With r2SCAN-D4/SMD//B3LYP-D4, we obtain for the aqueous cleavage of the Si-N bond of Si(CH3)(NH2)2-NHSiH3 (a cluster model of SiCN) by HO2⁻ (keeping its O-O bond) (3 further explicit waters, etchant at 1 mol/L, associative path) (remark: this method missed its lab check) a ΔGRC relative to isolated reactants (T = 25 °C) of 6.1 kJ mol⁻¹, an activation free energy from the separated reactants to the first transition state (Si–O bond formation) at 25 °C of 38.3 kJ mol⁻¹, a Gibbs free energy of the first intermediate (adduct) relative to the separated reactants at 25 °C of 35.0 kJ mol⁻¹, a G_rel of the 2nd TS (H transfer, 25 °C, reference: reactants at infinite separation) of 53.7 kJ mol⁻¹, a Gibbs free energy of the second intermediate (adduct) relative to the separated reactants at 25 °C of 56.3 kJ mol⁻¹ and a Gibbs energy ΔG of the post-reactive complex relative to the reactants at infinite separation (25 °C) of -24.4 kJ mol⁻¹. With ωB97M-V/C-PCM//B3LYP-D4, we obtain for the aqueous cleavage of the Si-H bond of Si(SiH3)3-H (a cluster model of silicon) by water (no further explicit waters, etchant at 1 mol/L, direct path with no adduct) (remark: this method missed its lab check) a ΔGRC relative to isolated reactants (T = 25 °C) of 16.0 kJ mol⁻¹, a Gibbs energy of the activated complex minus that of the isolated reactants at 25 °C (Si–O formation and Si–H rupture with transfer of hydrogen) of 188.3 kJ mol⁻¹ and a Gibbs energy ΔG of the post-reactive complex relative to the reactants at infinite separation (25 °C) of -24.7 kJ mol⁻¹. Calculations on the breaking of the Si-O bond of Si(NH2)2(OH)-OSiH3 by a pair of HF in water (silicon oxynitride cluster model) (explicit solvation by 3 extra waters, 1 molar etchant in preassociated form, associative channel) with ωB97M-V/SMD//B3LYP-D4 (remark: this method missed its lab check) yield a ΔGRC relative to isolated reactants (T = 25 °C) of -10.3 kJ mol⁻¹, a G(TS1) − G(separated reactants) for Si–F bond formation with H transfer at 25 °C of 11.6 kJ mol⁻¹, a Gibbs free energy of the first intermediate (adduct) relative to the separated reactants at 25 °C of -46.2 kJ mol⁻¹, a ΔG(separated reactants → TS2) at 25 °C with 2 H transfers in TS2 of -32.4 kJ mol⁻¹, a Gibbs free energy of the second intermediate (adduct) relative to the separated reactants at 25 °C of -73.9 kJ mol⁻¹ and a TS3 free energy relative to the reactants at infinite separation (Si-O bond-forming step with H transfer, T = 25 °C) of -31.3 kJ mol⁻¹. With LC-ωPBE-D3(BJ)/SMD//B3LYP-D4, we obtain for the aqueous cleavage of the Al-O bond of [Al(OH)3-OSi(OH)3]⁻ (a cluster model of a silicate of Al) by HF with H3O⁺ (explicit solvation by 3 extra waters, 1 molar etchant in preassociated form, bond from metal to entering group formed first) (remark: this method missed its lab check; includes the metal's uptake of water; the metal may hold too few waters; forms with a further bridge, which can be much lower, were left out) a ΔGRC relative to isolated reactants (T = 25 °C) of -48.3 kJ mol⁻¹. With LC-ωPBE-D3(BJ)/SMD//B3LYP-D4, we obtain for H3O⁺-promoted hydrolysis in water of the Hf-O bond in Hf(OSiH3)2(OH)-OSiH3, a cluster model of hafnium silicate (3 additional explicit water molecules, 1 M etchant, hydrolysis) (remark: this method missed its lab check; includes the metal's uptake of water; the metal may hold too few waters; forms with a further bridge, which can be much lower, were left out) a ΔGRC relative to isolated reactants (T = 25 °C) of -61.5 kJ mol⁻¹, a Gibbs free energy of activation for Hf–O bond cleavage at 25 °C relative to the separated reactants of -3.7 kJ mol⁻¹ and a Gibbs energy ΔG of the post-reactive complex relative to the reactants at infinite separation (25 °C) of -26.2 kJ mol⁻¹. Calculations on the aqueous oxidation of the In-N bond of InCl2(H2O)-NH2 (a cluster model of InN) by H2O2 (3 further explicit waters, etchant at 1 mol/L, multistep oxidation) with PBE0-D3(BJ)/SMD//B3LYP-D4 (remark: this method missed its lab check; includes the metal's uptake of water; the metal may hold too few waters) yield a ΔGRC relative to isolated reactants (T = 25 °C) of -0.8 kJ mol⁻¹ and a G(TS1) − G(separated reactants) for In–O bond formation with H transfer at 25 °C of 34.5 kJ mol⁻¹. With ωB97M-V/SMD//B3LYP-D4, we obtain for the reaction in which HF2⁻, accompanied by NH4⁺, splits the Si–N bond of the silicon nitride model fragment Si(OH)2F-NHSiH3 in an aqueous medium (explicit solvation by 3 extra waters, 1 molar etchant in preassociated form, associative channel) (remark: this method missed its lab check) a ΔGRC relative to isolated reactants (T = 25 °C) of 18.6 kJ mol⁻¹, an activation free energy from the separated reactants to the first transition state (Si–F bond formation) at 25 °C of 42.2 kJ mol⁻¹, a Gibbs free energy of the first intermediate (adduct) relative to the separated reactants at 25 °C of 11.0 kJ mol⁻¹, a G_rel of the 2nd TS (H transfer, 25 °C, reference: reactants at infinite separation) of 25.2 kJ mol⁻¹, a Gibbs free energy of the second intermediate (adduct) relative to the separated reactants at 25 °C of -5.7 kJ mol⁻¹ and a G_rel of the 3rd TS (Si-N bond-breaking step, T = 25 °C, zero at isolated reactants) of 1.1 kJ mol⁻¹. With LC-ωPBE-D3(BJ)/SMD//B3LYP-D4, we obtain for the aqueous cleavage of the Si-Si bond of SiH(OSiH3)2-SiH3 (a cluster model of silicon's native oxide) by water (helped by H3PO4) (1 M etchant, 3 more waters treated explicitly, associative channel) (remark: this method missed its lab check) a ΔGRC relative to isolated reactants (T = 25 °C) of 31.4 kJ mol⁻¹, a G(TS1) − G(separated reactants) for Si–O bond formation with H transfer at 25 °C of 87.7 kJ mol⁻¹, a free energy ΔG of the reaction intermediate referenced to infinitely separated reactants (adduct, 25 °C) of 72.7 kJ mol⁻¹, a free energy of the second transition state (Si–Si bond breaking, 2 hydrogen transfers) with respect to the isolated reactants at 25 °C of 119.3 kJ mol⁻¹ and a Gibbs energy ΔG of the post-reactive complex relative to the reactants at infinite separation (25 °C) of -83.2 kJ mol⁻¹. With r2SCAN-D4/SMD//B3LYP-D4, we obtain for the Si-O bond-breaking step in wet etching of low-k SiCOH (modeled by the Si(CH3)(OH)2-OSiH3 cluster) by aqueous HF2⁻ (1 M etchant, 4 more waters treated explicitly, associative channel) (remark: this method missed its lab check) a ΔGRC relative to isolated reactants (T = 25 °C) of 6.5 kJ mol⁻¹, an activation free energy from the separated reactants to the first transition state (Si–F bond formation) at 25 °C of 48.3 kJ mol⁻¹, a free energy ΔG of the reaction intermediate referenced to infinitely separated reactants (adduct, 25 °C) of 41.1 kJ mol⁻¹, a Gibbs energy of the Si–O cleavage/H-transfer transition state TS2 at 25 °C relative to the reactants at infinite separation of 45.9 kJ mol⁻¹ and a Gibbs energy ΔG of the post-reactive complex relative to the reactants at infinite separation (25 °C) of 8.5 kJ mol⁻¹. Calculations on the aqueous cleavage of the Si-N bond of Si(NHSiH3)2(OH)-NHSiH3 (a cluster model of silicon nitride) by water (helped by acetic acid) (3 further explicit waters, etchant at 1 mol/L, associative path) with ωB97M-V/C-PCM//B3LYP-D4 (remark: this method missed its lab check) yield a ΔGRC relative to isolated reactants (T = 25 °C) of 21.5 kJ mol⁻¹, a G(TS1) − G(separated reactants) for Si–O bond formation with H transfer at 25 °C of 70.1 kJ mol⁻¹, a free energy ΔG of the reaction intermediate referenced to infinitely separated reactants (adduct, 25 °C) of 34.1 kJ mol⁻¹ and a Gibbs energy ΔG of the post-reactive complex relative to the reactants at infinite separation (25 °C) of -0.4 kJ mol⁻¹. With ωB97M-V/C-PCM//B3LYP-D4, we obtain for the aqueous cleavage of the Si-N bond of Si(NH2)3-NH2 (a cluster model of silicon nitride) by OH⁻ (2 further explicit waters, etchant at 1 mol/L, associative path) (remark: this method missed its lab check) a ΔGRC relative to isolated reactants (T = 25 °C) of 35.5 kJ mol⁻¹, a G(TS1) − G(separated reactants) for Si–O bond formation with H transfer at 25 °C of 68.8 kJ mol⁻¹, a Gibbs free energy of the first intermediate (adduct) relative to the separated reactants at 25 °C of 39.4 kJ mol⁻¹, a Gibbs free energy of the second intermediate (adduct) relative to the separated reactants at 25 °C of 35.3 kJ mol⁻¹, a G_rel of the 3rd TS (Si-N bond-breaking step, T = 25 °C, zero at isolated reactants) of 39.6 kJ mol⁻¹ and a Gibbs energy ΔG of the post-reactive complex relative to the reactants at infinite separation (25 °C) of -28.9 kJ mol⁻¹. With ωB97M-V/SMD//B3LYP-D4, we obtain for the aqueous cleavage of the Si-N bond of Si(NH2)2(OH)-NHSiH3 (a cluster model of silicon nitride) by HF2⁻ (1 further explicit water, etchant at 1 mol/L, associative path) (remark: this method missed its lab check; with so few waters the separated reactants lie too high, so the etchant seems too reactive) a ΔGRC relative to isolated reactants (T = 25 °C) of 15.3 kJ mol⁻¹, an activation free energy from the separated reactants to the first transition state (Si–F bond formation) at 25 °C of 52.9 kJ mol⁻¹, a Gibbs free energy of the first intermediate (adduct) relative to the separated reactants at 25 °C of -16.0 kJ mol⁻¹, a G_rel of the 2nd TS (H transfer, 25 °C, reference: reactants at infinite separation) of 53.6 kJ mol⁻¹, a Gibbs free energy of the second intermediate (adduct) relative to the separated reactants at 25 °C of 50.9 kJ mol⁻¹ and a G(TS3, H transfer) − G(isolated reactants) at 25 °C of 51.4 kJ mol⁻¹. With ωB97M-V/SMD//B3LYP-D4, we obtain for H2O2-mediated Sc–O bond scission in the Sc2O3 model cluster ScCl2(H2O)-OSc(OH)2(H2O) in water without cleavage of the etchant's O–O bond (extra explicit waters: 3, etchant: 1 M, path: new group binds to the metal first) (remark: this method missed its lab check; includes the metal's uptake of water; the metal may hold too few waters; forms with a further bridge, which can be much lower, were left out) a ΔGRC relative to isolated reactants (T = 25 °C) of -80.3 kJ mol⁻¹, a ΔG(INT1) at 25 °C relative to separated reactants (scissile bond intact, incoming non-water ligand coordinated to the metal) of -105.3 kJ mol⁻¹, a Gibbs energy of the 2nd intermediate with respect to the infinitely separated reactants at 25 °C (bond retained, new group other than water coordinated to the metal) of -119.7 kJ mol⁻¹, a Gibbs energy of the third transition state relative to the separated reactants (Sc-O forms, Sc-O breaks and H transfer, 25 °C) of -65.8 kJ/mol and a Gibbs energy ΔG of the post-reactive complex relative to the reactants at infinite separation (25 °C) of -92.4 kJ mol⁻¹. Calculations on aq. HO2⁻ oxidation of SiF3-SiH2OH (Si-Si bond, Si cluster model) (3 additional explicit water molecules, 1 M etchant, stepwise oxidation) with ωB97M-V/C-PCM//B3LYP-D4 (remark: this method missed its lab check) yield a ΔGRC relative to isolated reactants (T = 25 °C) of -31.1 kJ mol⁻¹, a relative Gibbs free energy of TS1 (Si-O bond forming and 3 H transfers, 25 °C, separated reactants set to zero) of -6.3 kJ mol⁻¹, a free energy ΔG of the reaction intermediate referenced to infinitely separated reactants (adduct, 25 °C) of -71.1 kJ mol⁻¹, a Gibbs free energy change from the free reactants to the second transition state (Si–O bond forms as the Si–Si and O–O bonds break, with 3 hydrogen transfers) at 25 °C of -35.9 kJ mol⁻¹ and a Gibbs energy ΔG of the post-reactive complex relative to the reactants at infinite separation (25 °C) of -659.9 kJ mol⁻¹. Calculations on the attack of aqueous OH⁻ on the SiGe cluster model Si(OH)3-Si(SiH3)(GeH3)2 with cleavage of the Si–Si bond (1 M etchant, 3 more waters treated explicitly, associative channel) with ωB97M-V/SMD//B3LYP-D4 (remark: this method missed its lab check) yield a ΔGRC relative to isolated reactants (T = 25 °C) of -19.0 kJ mol⁻¹, a G(TS1) − G(separated reactants) for Si–O bond formation with H transfer at 25 °C of 33.9 kJ mol⁻¹, a Gibbs free energy of the first intermediate (adduct) relative to the separated reactants at 25 °C of 6.0 kJ mol⁻¹, a relative Gibbs energy ΔG of INT2 (bond cleaved, incoming group bound to the central atom, 25 °C, separated reactants as zero) of -56.1 kJ mol⁻¹, a G(TS3, H transfer) − G(isolated reactants) at 25 °C of -28.9 kJ mol⁻¹ and a Gibbs energy ΔG of the post-reactive complex relative to the reactants at infinite separation (25 °C) of -108.2 kJ mol⁻¹. Calculations on aqueous In-N scission with H3PO4 as the etching species (InCl2(H2O)-NHIn(OH)2(H2O) cluster for InN) (extra explicit waters: 3, etchant: 1 M, path: new group binds to the metal first) with ωB97M-V/SMD//B3LYP-D4 (remark: this method missed its lab check; includes the metal's uptake of water; the metal may hold too few waters; forms with a further bridge, which can be much lower, were left out) yield a ΔGRC relative to isolated reactants (T = 25 °C) of -58.7 kJ mol⁻¹, an activation free energy from the separated reactants to the first transition state (In–O bond formation) at 25 °C of -53.1 kJ mol⁻¹, a ΔG(INT1) at 25 °C relative to separated reactants (scissile bond intact, incoming non-water ligand coordinated to the metal) of -82.6 kJ mol⁻¹, a relative free energy of TS2 at 25 °C (In-O bond formation, separated reactants taken as zero) of -74.4 kJ mol⁻¹, a Gibbs energy of the 2nd intermediate with respect to the infinitely separated reactants at 25 °C (bond retained, new group other than water coordinated to the metal) of -75.3 kJ mol⁻¹ and a Gibbs energy of the third transition state relative to the separated reactants (In-N breaks, In-O breaks and H transfer, 25 °C) of -10.7 kJ/mol. Calculations on the rupture of the Si–N linkage of SiF3–NHSi(OH)3 (a molecular model of silicon nitride) on reaction with the F⁻ ion in water (1 M etchant, 3 more waters treated explicitly, associative channel) with LC-ωPBE-D3(BJ)/SMD//B3LYP-D4 (remark: this method missed its lab check) yield a ΔGRC relative to isolated reactants (T = 25 °C) of 14.0 kJ mol⁻¹, an activation free energy from the separated reactants to the first transition state (Si–F bond formation) at 25 °C of 22.2 kJ mol⁻¹, a Gibbs free energy of the first intermediate (adduct) relative to the separated reactants at 25 °C of -30.8 kJ mol⁻¹, a relative free energy of TS2 at 25 °C (Si-O bond formation, separated reactants taken as zero) of 7.4 kJ mol⁻¹, a Gibbs free energy of the second intermediate (adduct) relative to the separated reactants at 25 °C of 1.5 kJ mol⁻¹ and a Gibbs free energy change at 25 °C from the separated reactants to the third transition state (2 H transfers) of 15.0 kJ mol⁻¹. With ωB97M-V/C-PCM//B3LYP-D4, we obtain for Si-O bond breaking by F⁻(aq) in SiGe modeled as a Si(GeH3)3-OH cluster (1 M etchant, 3 more waters treated explicitly, associative channel) (remark: this method missed its lab check) a ΔGRC relative to isolated reactants (T = 25 °C) of 19.9 kJ mol⁻¹, an activation free energy from the separated reactants to the first transition state (Si–F bond formation) at 25 °C of 35.4 kJ mol⁻¹, a free energy ΔG of the reaction intermediate referenced to infinitely separated reactants (adduct, 25 °C) of 18.7 kJ mol⁻¹, a free energy at 25 °C of the transition state TS2 for Si–O cleavage with 2-fold H transfer relative to the reactants at infinite separation of 81.1 kJ mol⁻¹ and a Gibbs energy ΔG of the post-reactive complex relative to the reactants at infinite separation (25 °C) of 80.7 kJ mol⁻¹. With r2SCAN-D4/SMD//B3LYP-D4, we obtain for the cleavage of the B–O bond in the borosilicate glass model cluster B(OH)2-OSi(OH)3 by aqueous H3PO4 (1 M etchant, 4 more waters treated explicitly, associative channel) (remark: this method missed its lab check) a ΔGRC relative to isolated reactants (T = 25 °C) of 5.7 kJ mol⁻¹, an activation free energy from the separated reactants to the first transition state (B–O bond formation) at 25 °C of 29.2 kJ mol⁻¹, a Gibbs free energy of the first intermediate (adduct) relative to the separated reactants at 25 °C of 19.8 kJ mol⁻¹, a G_rel of the 2nd TS (H transfer, 25 °C, reference: reactants at infinite separation) of 37.8 kJ mol⁻¹, a Gibbs free energy of the second intermediate (adduct) relative to the separated reactants at 25 °C of 37.5 kJ mol⁻¹ and a G_rel of the 3rd TS (B-O bond-breaking step, T = 25 °C, zero at isolated reactants) of 46.8 kJ mol⁻¹. Calculations on the aqueous cleavage of the Si-O bond of Si(OSiH3)2(O⁻)-OSiH3 (a cluster model of SiO2 in an alkali) by acid hydrolysis with H3O⁺ (1 M etchant, 3 more waters treated explicitly, associative channel) with PBE0-D3(BJ)/SMD//B3LYP-D4 (remark: this method missed its lab check) yield a ΔGRC relative to isolated reactants (T = 25 °C) of -57.2 kJ mol⁻¹, a Gibbs free energy of the first intermediate (adduct) relative to the separated reactants at 25 °C of -11.8 kJ mol⁻¹, a Gibbs free energy of the second intermediate (adduct) relative to the separated reactants at 25 °C of 10.6 kJ mol⁻¹, a Gibbs energy ΔG at 25 °C of the third intermediate (an adduct) referenced to infinitely separated reactants of 2.7 kJ mol⁻¹, a Gibbs free energy of the fourth transition state (Si-O bond cleavage) relative to the separated reactants at 25 °C of 5.9 kJ mol⁻¹ and a Gibbs energy ΔG of the post-reactive complex relative to the reactants at infinite separation (25 °C) of -49.2 kJ mol⁻¹. Calculations on the aqueous cleavage of the Si-O bond of Si-OH at a corner of the cage Si4O6, whose other corners bear H (a cluster model of SiO2) by water (helped by H3PO4) (1 M etchant, 3 more waters treated explicitly, associative channel) with ωB97M-V/C-PCM//B3LYP-D4 (remark: this method missed its lab check) yield a ΔGRC relative to isolated reactants (T = 25 °C) of 15.1 kJ mol⁻¹, an activation free energy from the separated reactants to the first transition state (Si–O bond formation) at 25 °C of 45.8 kJ mol⁻¹, a Gibbs free energy of the first intermediate (adduct) relative to the separated reactants at 25 °C of 37.8 kJ mol⁻¹, a Gibbs energy ΔG at 25 °C of the third intermediate (an adduct) referenced to infinitely separated reactants of 40.3 kJ mol⁻¹, a Gibbs free energy of the fourth transition state (Si-O bond cleavage) relative to the separated reactants at 25 °C of 46.6 kJ mol⁻¹ and a Gibbs energy ΔG of the post-reactive complex relative to the reactants at infinite separation (25 °C) of 17.6 kJ mol⁻¹. With PBE0-D3(BJ)/SMD//B3LYP-D4, we obtain for the reaction Si(OH)3-OH + H2O (Si–O cleavage, aq) (+6 explicit H2O, pure H2O, associative) (remark: this method missed its lab check) a ΔGRC relative to isolated reactants (T = 25 °C) of 0.0 kJ mol⁻¹, a Gibbs free energy of the first intermediate (adduct) relative to the separated reactants at 25 °C of 67.4 kJ mol⁻¹, a ΔG(separated reactants → TS2) at 25 °C with 2 H transfers in TS2 of 70.9 kJ mol⁻¹, a Gibbs free energy of the second intermediate (adduct) relative to the separated reactants at 25 °C of 55.2 kJ mol⁻¹, a G_rel of the 3rd TS (Si-O bond-breaking step, T = 25 °C, zero at isolated reactants) of 56.0 kJ mol⁻¹ and a Gibbs energy ΔG of the post-reactive complex relative to the reactants at infinite separation (25 °C) of 4.2 kJ mol⁻¹. With PBE0-D3(BJ)/SMD//B3LYP-D4, we obtain for the aqueous cleavage of the Si-O bond of Si(OH)F2-OSiH3 (a cluster model of SiO2) by two HF (3 further explicit waters, etchant at 1 mol/L, its parts already together, associative path) (remark: this method missed its lab check) a ΔGRC relative to isolated reactants (T = 25 °C) of 22.6 kJ mol⁻¹. Calculations on the aqueous cleavage of the Ge-O bond of GeH3-OH by OH⁻ (3 further explicit waters, etchant at 1 mol/L, associative path) with PBE0-D3(BJ)/SMD//B3LYP-D4 (remark: this method missed its lab check) yield a ΔGRC relative to isolated reactants (T = 25 °C) of 10.3 kJ mol⁻¹, a G(TS1) − G(separated reactants) for Ge–O bond formation with H transfer at 25 °C of 38.4 kJ mol⁻¹, a free energy ΔG of the reaction intermediate referenced to infinitely separated reactants (adduct, 25 °C) of 33.4 kJ mol⁻¹, a Gibbs energy of the Ge–O cleavage/H-transfer transition state TS2 at 25 °C relative to the reactants at infinite separation of 38.5 kJ mol⁻¹ and a Gibbs energy ΔG of the post-reactive complex relative to the reactants at infinite separation (25 °C) of 8.9 kJ mol⁻¹. Calculations on the aqueous cleavage of the Si-O bond of Si(CH3)(OH)2-OH (a cluster model of a low-k organosilicate) by OH⁻ (3 further explicit waters, etchant at 1 mol/L, associative path) with LC-ωPBE-D3(BJ)/SMD//B3LYP-D4 (remark: this method missed its lab check) yield a ΔGRC relative to isolated reactants (T = 25 °C) of 8.5 kJ mol⁻¹, an activation free energy from the separated reactants to the first transition state (Si–O bond formation) at 25 °C of 56.0 kJ mol⁻¹, a free energy ΔG of the reaction intermediate referenced to infinitely separated reactants (adduct, 25 °C) of 44.4 kJ mol⁻¹, a relative free energy of TS2 at 25 °C (Si-O cleavage, separated reactants taken as zero) of 57.7 kJ mol⁻¹ and a Gibbs energy ΔG of the post-reactive complex relative to the reactants at infinite separation (25 °C) of 8.2 kJ mol⁻¹. With ωB97M-V/C-PCM//B3LYP-D4, we obtain for B–O bond scission via acidic hydrolysis with H3O⁺(aq) in the B(OH)2–OSi(OH)3 cluster model of borosilicate glass (1 M etchant, 2 more waters treated explicitly, associative channel) (remark: this method missed its lab check; probably too high, as the hydronium must stay beside the bond) a ΔGRC relative to isolated reactants (T = 25 °C) of 20.1 kJ mol⁻¹, an activation free energy from the separated reactants to the first transition state (B–O bond formation) at 25 °C of 54.5 kJ mol⁻¹, a Gibbs free energy of the first intermediate (adduct) relative to the separated reactants at 25 °C of 49.7 kJ mol⁻¹, a Gibbs free energy of the second intermediate (adduct) relative to the separated reactants at 25 °C of 59.6 kJ mol⁻¹, a G_rel of the 3rd TS (B–O bond scission with H transfer, T = 25 °C, zero at isolated reactants) of 65.5 kJ mol⁻¹ and a Gibbs energy ΔG of the post-reactive complex relative to the reactants at infinite separation (25 °C) of 34.5 kJ mol⁻¹. Calculations on the aqueous cleavage of the Si-Si bond of SiH-Si at a corner of a ten-atom cage cut from silicon and capped with H, as on a (111) face (a cluster model of silicon) by F⁻ with NH4⁺ (3 more waters included explicitly, 1 mol dm⁻³ etchant with its components already associated, proceeds directly with no adduct) with PBE0-D3(BJ)/SMD//B3LYP-D4 (remark: this method missed its lab check) yield a ΔGRC relative to isolated reactants (T = 25 °C) of 24.6 kJ mol⁻¹, a G_rel of the intermediate after bond scission and attachment of a new group to the center (25 °C, reference: separated reactants) of 100.9 kJ mol⁻¹, a ΔG‡ of TS2 (Si–O bond making with H transfer, 25 °C) measured from the separated reactants of 121.6 kJ mol⁻¹ and a Gibbs energy ΔG of the post-reactive complex relative to the reactants at infinite separation (25 °C) of 28.8 kJ mol⁻¹. With LC-ωPBE-D3(BJ)/SMD//B3LYP-D4, we obtain for the aqueous oxidation of the Si-C bond of Si(OH)2F-CH3 (a cluster model of a low-k organosilicate) by peracetic acid (3 further explicit waters, etchant at 1 mol/L, multistep oxidation) (remark: this method missed its lab check) a ΔGRC relative to isolated reactants (T = 25 °C) of 18.6 kJ mol⁻¹, a free energy ΔG of the reaction intermediate referenced to infinitely separated reactants (adduct, 25 °C) of 63.8 kJ mol⁻¹, a Gibbs energy of the second transition state relative to the separated reactants (C-O forms, Si-C breaks and O-O breaks, 25 °C) of 175.4 kJ/mol and a Gibbs energy ΔG of the post-reactive complex relative to the reactants at infinite separation (25 °C) of -316.1 kJ mol⁻¹. Calculations on Ge-O bond rupture in Ge(OH)3-OH by H2O2 that retains its O-O bond, in aqueous solution (1 M etchant, 3 more waters treated explicitly, associative channel) with ωB97M-V/C-PCM//B3LYP-D4 (remark: this method missed its lab check) yield a ΔGRC relative to isolated reactants (T = 25 °C) of 19.6 kJ mol⁻¹ and a Gibbs energy ΔG at 25 °C of the third intermediate (an adduct) referenced to infinitely separated reactants of 33.7 kJ mol⁻¹. With PBE0-D3(BJ)/SMD//B3LYP-D4, we obtain for the aqueous cleavage of the Ge-Ge bond of Ge(OGeH3)2(GeH3)-GeH3 (a cluster model of germanium under its native oxide) by HF2⁻ (3 further explicit waters, etchant at 1 mol/L, direct path with no adduct) (remark: this method missed its lab check) a ΔGRC relative to isolated reactants (T = 25 °C) of 24.3 kJ mol⁻¹, a ΔG(INT1) relative to the separated reactants, bond broken with a new group on the center, 25 °C of 113.1 kJ mol⁻¹, a ΔG‡ of TS2 (Ge–F bond making with H transfer, 25 °C) measured from the separated reactants of 125.8 kJ mol⁻¹, a relative Gibbs energy ΔG of INT2 (bond cleaved, incoming group bound to the central atom, 25 °C, separated reactants as zero) of 122.2 kJ mol⁻¹ and a Gibbs energy ΔG of the post-reactive complex relative to the reactants at infinite separation (25 °C) of 20.0 kJ mol⁻¹. With r2SCAN-D4/SMD//B3LYP-D4, we obtain for the reaction of the HF2⁻ anion with Si(GeH3)(OH)2–GeH3 (model compound for SiGe) that cleaves the Si–Ge linkage in water (1 explicit waters beyond the reactants, c(etchant) = 1 mol/L, associative) (remark: this method missed its lab check; with so few waters the separated reactants lie too high, so the etchant seems too reactive) a ΔGRC relative to isolated reactants (T = 25 °C) of -0.5 kJ mol⁻¹, an activation free energy from the separated reactants to the first transition state (Si–F bond formation) at 25 °C of 43.6 kJ mol⁻¹, a Gibbs free energy of the first intermediate (adduct) relative to the separated reactants at 25 °C of 21.0 kJ mol⁻¹, a relative free energy of TS2 at 25 °C (Si-Ge cleavage, separated reactants taken as zero) of 36.0 kJ mol⁻¹, a relative Gibbs energy ΔG of INT2 (bond cleaved, incoming group bound to the central atom, 25 °C, separated reactants as zero) of 9.7 kJ mol⁻¹ and a Gibbs free energy change at 25 °C from the separated reactants to the third transition state (2 H transfers) of 3.6 kJ mol⁻¹. Calculations on the aqueous cleavage of the Si-B bond of SiF3-BH3⁻ (a cluster model of boron-doped silicon) by water (+3 explicit H2O, pure H2O, associative) with ωB97M-V/C-PCM//B3LYP-D4 (remark: this method missed its lab check) yield a ΔGRC relative to isolated reactants (T = 25 °C) of 30.3 kJ mol⁻¹, a relative Gibbs free energy of TS1 (Si-O bond forming and 2 H transfers, 25 °C, separated reactants set to zero) of 133.5 kJ mol⁻¹, a Gibbs free energy of the first intermediate (adduct) relative to the separated reactants at 25 °C of 112.3 kJ mol⁻¹, a G_rel of the 2nd TS (H transfer, 25 °C, reference: reactants at infinite separation) of 143.8 kJ mol⁻¹, a Gibbs free energy of the second intermediate (adduct) relative to the separated reactants at 25 °C of 3.5 kJ mol⁻¹ and a G_rel of the 3rd TS (Si-B bond-breaking step, T = 25 °C, zero at isolated reactants) of 24.0 kJ mol⁻¹.